Calculations on a phosphorus interstitial in Ni3B (Pnma) with r2SCAN meta-GGA (remark: with one B atom pushed out of its site) yield an excess volume of the cell with one added P atom over the pristine cell of 14.1 Å3. With r2SCAN meta-GGA, we obtain for interstitial P in Zr2GaC (P63/mmc) (remark: with one Ga atom pushed out of its site) an excess volume of the cell with one added P atom over the pristine cell of -1.0 Å3.